DFT results

1. amorphous HfO₂ with a surface F density of 6.7 nm⁻², reaction HfCl4 → HfCl3* + Cl*, 1.19 nm² cell: ωB97M-V//r2SCAN+rVV10 (remark: not checked against measurements; one patch of a glass that a learned potential made; the slab has a lower form) ΔE_rxn (separated reactants → adsorbed products) -2.05 eV
2. bare TiN(100), WOCl4 adsorbed on a full inhibitor layer of aniline (bound by aniline → C6H6N* + ½ H2; 4.5 per nm²), 1.78 nm² cell, gas at 10 Pa: transition-state theory on r2SCAN+rVV10 (remark: not checked against measurements; the adsorbed precursor is ionized, so this holds only at about one per cell; with estimated vibrations) log10(equilibrium coverage) of the molecularly adsorbed species at 400 °C, as a fraction of sites and with reactions neglected -6.5